* ScBiO2Se [Cmcm, No. 63]: B3LYP (remark: doubtful: it includes the strain energy of another functional's geometry) E_mix (ref. Bi2O2Se and Sc2O2Se, both I4/mmm) 36.27 meV/atom
* TiMoAl4 [C2/m, No. 12], (001) slab, 6.0-Å-thick slab: r2SCAN surface formation energy 1.81 J/m^2
* ordered ZrSn0.5Ge0.5O4 [I-42m, No. 121]: PBEsol0 theoretical band gap 4.44 eV
* orthorhombic SnS [Pnma, No. 62], (110) slab, 3.8-Å-thick slab: HSEsol theoretical band gap 1.55 eV; vs lab value: bulk SnS (orthorhombic, Pnma): band gap = 1.08 eV
* FeB-type TiSi [Pnma, No. 62]: PBE atomic volume 14.9 Å³ per atom
* ordered Mg0.5Zn0.5Cl2 [C2/m, No. 12], nanosheet, 1-layer: LDA cleavage energy 0.16 J/m^2
* fluorite-type Al2Cu [Fm-3m, No. 225], (110) slab, 10.1-Å-thick slab: PBEsol average nearest-neighbor distance ⟨d_NN⟩ 2.468 Å, film thickness measured between the outermost atomic centers 8.082 Å, shortest interatomic distance 2.460 Å
* CaF2 [Fm-3m], neutral F interstitial, 24-atom cell: PBEsol maximum displacement of a host atom from its unrelaxed position 0.083 Å